Computed values

| Compound | Symmetry | Case | Functional | Remark | Result |
|---|---|---|---|---|---|
| BaZnAsF | P4/nmm | neutral As vacancy, 32-atom cell, from the pure elements | PBEsol | doubtful | E_form 2.41 eV |
| TaVNb4N6 | P-62m | - | PET-MAD-S 1.6 (machine-learned potential) | - | incompressibility 269 GPa |
| SiGeN2O | P2_1, monoclinic | - | PBEsol | - | volume per atom 12.9 Å3/atom |
| ordered Mg0.6Zn0.4O | R-3m, rhombohedral | In at the Mg position (InMg) (site 2 of 2), 1 in 12 | PBE | - | a-axis length 3.069 angstrom; unit cell dimension c 37.49 angstrom; mean distance between the dopant and its 6 nearest neighbours 2.205 angstrom; atomic volume change ΔΩ/Ω0 3.653 % |
| SnO | Pmn2_1, orthorhombic | - | PBE+D3(BJ) | doubtful | unit cell dimension c 3.835 angstrom |
| CuPt-ordered InP0.5As0.5(11-20) | - | 4.2 Å film | revPBE | - | calculated minimum direct band gap 1.853 eV |
| MoNi3 | Pmmn | (100) surface, 6.3 Å film | PBEsol | - | surface energy 2.59 J/m^2 |
| CsRbNi2Cl6 | P-6m2, hexagonal | neutral Cl vacancy (VCl) (site 2 of 2), 30-atom cell | r2SCAN | - | calculated largest Eg near the Fermi energy 1.113 eV; calculated energy gap between occupied and unoccupied states 0.570 eV |
| WSSe | P-3m1, trigonal | atomically thin sheet, 3 layers | PBE | doubtful | ionization potential 5.19 eV |
| BaZrO3 | I4/mcm, tetragonal | F at the O position (FO) (site 1 of 2), 1 in 18 | SevenNet-0 (machine-learned potential) | - | substitution energy E_sub -0.13 eV |
| sudburyite (PdSb) | - | - | optB86b-vdW | - | mean density of states in a window of roughly ±0.4 eV centred on EF 0.466 states/eV per atom |
| LiAgTa2Te6 | C2/m | - | PBEsol | - | incompressibility 54 GPa |